Computed values

Task: estimate the ωB97M-V//ωB97X-D3(BJ) result for gaseous InF3(CO) (name: carbonyltrifluoroindium).
Answer: energy change of the anion on relaxation from the neutral geometry (anion consists of weakly bound fragments) -1.57 eV

Task: estimate the ωB97M-V//ωB97X-D3(BJ) result for gaseous Cu(allyl) (name: (allyl)copper).
Answer: energy change on structural relaxation of the anion after vertical electron attachment -0.03 eV